Simulation summary

pseudobrookite Ti2CoO5 was studied in r2SCAN+U, where its minimum titanium–oxygen bond distance d_min equals 1.81 Å and its minimum cobalt–oxygen bond distance d_min equals 1.98 Å. Within r2SCAN+U, Fe13O14 (R-3) is found to have a minimum iron–oxygen bond distance d_min of 2.03 Å.